Simulation summary

formula, case, theory, remark, transition level above valence band of amorphous Hf0.5Zr0.5O2 (+1/0) [eV]
V_O–F complex near the a-Hf0.5Zr0.5O2/a-SiO2 interface, "within non-crystalline Hf0.5Zr0.5O2, 0.3 Å from interface no. 1", TASK, one site in one model; a metastable level in HSE06; the same calculation in HSE06 missed its lab check, 4.47